First-principles data

Q: What does r2SCAN+rVV10 give for a surface Ru atom (bonded to 9 Ru, and to 2 C of the adsorbate; 1.0 Å below the adsorbate-free surface's top heavy atom) beside intact adsorbed Pt(MeCp)Me3 on (2×2)-O/Ru(0001) (0.25 ML, hcp hollow) (θ = 0.99 nm⁻²) (remark: partly dissociated, with a bond stretched by over 18%)?
A: The shortest bond length Ru-Ru is 2.64 Å, the longest bond length Ru-Ru is 2.73 Å, the shortest bond length Ru-C (to the adsorbate) is 2.32 Å and the longest bond length Ru-C (to the adsorbate) is 2.47 Å.